DFT results

We ran DD-RSH-CAM on a Pd interstitial defect in ZB indium arsenide and found that its minimum Pd–As interatomic distance in charge state +1 is 2.54 Å and its minimum Pd–As interatomic distance in charge state 0 is 2.57 Å.